r2SCAN ΔSCF on r2SCAN+rVV10 geometries run on α-quartz SiO2(0001) with 9.7 geminal silanols per nm², C atom (in C12H31N4W; bonded to 3 H and N; C-N 1.45 Å; one of 2 alike) of reacted W(NtBu)2(NMe2)2 (turned into C12H31N4W (with H from the slab, on O)), coverage 0.70 per nm² (remark: its lab check passed, but had no case like this; other products may be lower) finished: carbon 1s ionisation energy referred to the adsorbate-free surface's vacuum level after calibration against a single measured line = 290.58 eV
RPBE ΔSCF on r2SCAN+rVV10 geometries run on bare, unpassivated (110) NiAl, C atom (bonded to H, 2 C and Mg; one of 5 alike) of intact adsorbed MgCp2, surface coverage 1.08 nm⁻² (remark: its lab check passed, but had no case like this; partly dissociated, with a bond stretched by over 18%) finished: C 1s binding energy (referenced to the Fermi level, calibrated to one measured line) = 284.20 eV
r2SCAN ΔSCF on r2SCAN+rVV10 geometries run on hydroxylated m-ZrO2(-111) slab with 4.5 bridge-bonded OH per nm² of surface, C atom (in C5H9O2; bonded to 4 C) of reacted tBuCOOH (split into C5H9O2 (on Zr) and H (on O)), surface coverage 0.75 nm⁻² (remark: its lab check passed, but had no case like this; other products may be lower) finished: carbon 1s ionisation energy referred to the adsorbate-free surface's vacuum level after calibration against a single measured line = 290.21 eV
HSE06 ΔSCF on r2SCAN+rVV10 geometries run on gaseous tris(cyclopentadienyl)lanthanum (LaCp3), C atom (bonded to H, 2 C and La; one of 15 alike), in the isolated-molecule limit (remark: its lab check passed, but lacked some of these elements) finished: binding energy Eb of the carbon 1s level with respect to the vacuum level on a scale anchored to one measured peak = 289.66 eV, XPS chemical shift of C 1s vs. C bonded to 4 H in CH4(g) = -1.18 eV
HSE06 ΔSCF on r2SCAN+rVV10 geometries run on bare a-InGaZnO4 surface, C atom (in C2H6Ga; bonded to 3 H and Ga; C-Ga 1.96 Å) of reacted GaMe3 (split into C2H6Ga (on O) and CH3 (on Ga)), surface coverage 0.86 nm⁻² (remark: its lab check passed, but had no case like this; one small patch, and a learned potential made the glass; other products may be lower) finished: carbon 1s ionisation energy referred to the adsorbate-free surface's vacuum level after calibration against a single measured line = 289.57 eV
r2SCAN ΔSCF on r2SCAN+rVV10 geometries run on Si(100)-(2×1) with one OH and one H coadsorbed on each dimer in a non-alternating arrangement along the row, C atom (in a molecule with no bond to the surface; bonded to 2 H, O and C) of intact adsorbed EtOH, surface coverage 0.85 nm⁻² finished: carbon 1s ionisation energy referred to the adsorbate-free surface's vacuum level after calibration against a single measured line = 290.87 eV
RPBE ΔSCF on r2SCAN+rVV10 geometries run on bare Rh(111) surface, C atom (bonded to 3 H and Si; one of 3 alike) of intact adsorbed SiMe3(OMe), surface coverage 1.01 nm⁻² (remark: its lab check passed, but had no case like this) finished: C 1s binding energy (referenced to the Fermi level, calibrated to one measured line) = 283.80 eV
r2SCAN ΔSCF on r2SCAN+rVV10 geometries run on (2×2)-O/Ru(0001) (0.25 ML, hcp hollow), C atom (in C10H9Ru; bonded to H, 2 C and Ru, and to Ru of the surface) of the adsorbed product of the step RuCp2 → C10H9Ru* + H* (RuCp2 dissociates at a C-H bond of a ring), surface coverage 0.99 nm⁻² (remark: its lab check passed, but had no case like this; the product may have lower forms) finished: C 1s binding energy (referenced to the Fermi level, calibrated to one measured line) = 284.34 eV